First-principles data

Task: estimate the DFT (r2SCAN) result for Zr2NbCu (space group #123).
Answer: average Bader charge of Zr 0.93 e, average Bader charge of Nb -0.67 e and average Bader charge of Cu -1.19 e

Task: estimate the DFT (r2SCAN) result for IrCuGe4 (space group #140).
Answer: average Bader charge of Ir -0.98 e, average Bader charge of Cu 0.17 e and average Bader charge of Ge 0.20 e

Task: estimate the DFT (r2SCAN) result for Rb2ThUN4 (space group #10).
Answer: average Bader charge of Rb 0.76 e, average Bader charge of Th 2.38 e, average Bader charge of U 2.47 e and average Bader charge of N -1.59 e

Q: What does DFT (r2SCAN) give for Pd3Cd2In (space group #65)?
A: The average Bader charge of Pd is -0.49 e, the average Bader charge of Cd is 0.41 e and the average Bader charge of In is 0.65 e.

Q: What does DFT (r2SCAN) give for Hf3Mn4Si4 (space group #71)?
A: The average Bader charge of Hf is 1.54 e, the average Bader charge of Mn is 0.05 e and the average Bader charge of Si is -1.21 e.

Q: What does r2SCAN+rVV10 give for KGa3I8 (space group #12)?
A: The average Bader charge of K is 0.86 e, the average Bader charge of Ga is 0.90 e and the average Bader charge of I is -0.45 e.

Q: What does DFT (r2SCAN) give for AcCoSn2 (space group #63)?
A: The average Bader charge of Ac is 1.64 e, the average Bader charge of Co is -0.43 e and the average Bader charge of Sn is -0.61 e.

Q: What does DFT (r2SCAN) give for Sr8AuGa2 (space group #8)?
A: The average Bader charge of Sr is 0.98 e, the average Bader charge of Au is -2.45 e and the average Bader charge of Ga is -2.68 e.

Q: What does DFT (r2SCAN) give for ScNi5 (space group #191)?
A: The average Bader charge of Sc is 1.67 e and the average Bader charge of Ni is -0.33 e.

Q: What does DFT (r2SCAN) give for Co2Ni5Pt2 (space group #12)?
A: The average Bader charge of Co is 0.41 e, the average Bader charge of Ni is 0.11 e and the average Bader charge of Pt is -0.68 e.

Q: What does r2SCAN+rVV10 give for C17H18N2O (space group #2)?
A: The average Bader charge of C is 0.10 e, the average Bader charge of H is 0.08 e, the average Bader charge of O is -1.23 e and the average Bader charge of N is -0.90 e.

Task: estimate the DFT (r2SCAN) result for NbCoGe (space group Pnma).
Answer: average Bader charge of Nb 1.16 e, average Bader charge of Co -0.39 e and average Bader charge of Ge -0.77 e

Q: What does DFT (r2SCAN) give for Mn2Ni3Rh3 (space group #47)?
A: The average Bader charge of Mn is 0.82 e, the average Bader charge of Ni is -0.05 e and the average Bader charge of Rh is -0.50 e.

Task: estimate the r2SCAN+rVV10 result for RaCrS2 (space group #129).
Answer: average Bader charge of Ra 1.51 e, average Bader charge of Cr 1.13 e and average Bader charge of S -1.32 e

Task: estimate the DFT (r2SCAN) result for BaB2S4 (space group #9).
Answer: average Bader charge of Ba 1.56 e, average Bader charge of B 1.70 e and average Bader charge of S -1.24 e

Task: estimate the DFT (r2SCAN) result for Fe2Pt3Zn (space group #123).
Answer: average Bader charge of Fe 0.81 e, average Bader charge of Pt -0.75 e and average Bader charge of Zn 0.62 e

Task: estimate the DFT (r2SCAN) result for Au2Zn3Sn2 (space group #194).
Answer: average Bader charge of Au -1.04 e, average Bader charge of Zn 0.35 e and average Bader charge of Sn 0.52 e

Task: estimate the r2SCAN+U result for Fe2(PO4)Cl (space group #15).
Answer: average Bader charge of Fe 1.49 e, average Bader charge of P 3.89 e, average Bader charge of O -1.54 e and average Bader charge of Cl -0.71 e

Q: What does r2SCAN+U+rVV10 give for LiWCl6 (space group P1)?
A: The average Bader charge of Li is 0.91 e, the average Bader charge of W is 2.37 e and the average Bader charge of Cl is -0.55 e.

Task: estimate the r2SCAN+rVV10 result for Na2UPu2Se6 (space group #12).
Answer: average Bader charge of Na 0.86 e, average Bader charge of U 1.98 e, average Bader charge of Pu 1.72 e and average Bader charge of Se -1.19 e

Q: What does DFT (r2SCAN) give for MnNi4Si (space group #12)?
A: The average Bader charge of Mn is 0.67 e, the average Bader charge of Ni is -0.23 e and the average Bader charge of Si is 0.25 e.

Q: What does r2SCAN+rVV10 give for KTl2I3 (space group #71)?
A: The average Bader charge of K is 0.82 e, the average Bader charge of Tl is 0.59 e and the average Bader charge of I is -0.67 e.

Task: estimate the r2SCAN+U result for Fe2V(PO4)3 (space group C2/c).
Answer: average Bader charge of Fe 2.04 e, average Bader charge of V 2.08 e, average Bader charge of P 3.90 e and average Bader charge of O -1.49 e

Q: What does DFT (r2SCAN) give for AcZn2PN4 (space group I-42m)?
A: The average Bader charge of Zn is 1.04 e, the average Bader charge of Ac is 2.10 e, the average Bader charge of P is 3.50 e and the average Bader charge of N is -1.92 e.

Q: What does DFT (r2SCAN) give for BaYZn2 (space group #123)?
A: The average Bader charge of Ba is 1.04 e, the average Bader charge of Y is 1.48 e and the average Bader charge of Zn is -1.26 e.

Task: estimate the DFT (r2SCAN) result for Mg8Pd2Zn (space group #8).
Answer: average Bader charge of Mg 1.41 e, average Bader charge of Pd -4.01 e and average Bader charge of Zn -3.21 e

Q: What does DFT (r2SCAN) give for Sc2PtGe2 (space group #127)?
A: The average Bader charge of Sc is 1.51 e, the average Bader charge of Pt is -1.42 e and the average Bader charge of Ge is -0.80 e.

Task: estimate the DFT (r2SCAN) result for Rb2TiTeO6 (space group #146).
Answer: average Bader charge of Rb 0.87 e, average Bader charge of Ti 2.34 e, average Bader charge of Te 3.37 e and average Bader charge of O -1.24 e

Q: What does DFT (r2SCAN) give for Ag2HgGeS4 (space group #7)?
A: The average Bader charge of Ag is 0.45 e, the average Bader charge of Hg is 0.61 e, the average Bader charge of Ge is 1.42 e and the average Bader charge of S is -0.74 e.

Task: estimate the DFT (r2SCAN) result for Ca3Ir4Ge13 (space group #223).
Answer: average Bader charge of Ca 1.40 e, average Bader charge of Ir -1.17 e and average Bader charge of Ge 0.04 e

Q: What does r2SCAN+rVV10 give for LaCoSi (space group #129)?
A: The average Bader charge of La is 1.19 e, the average Bader charge of Co is -0.56 e and the average Bader charge of Si is -0.63 e.

Task: estimate the DFT (r2SCAN) result for AcAl(PO4)2 (space group #12).
Answer: average Bader charge of Al 2.63 e, average Bader charge of Ac 2.44 e, average Bader charge of P 3.90 e and average Bader charge of O -1.61 e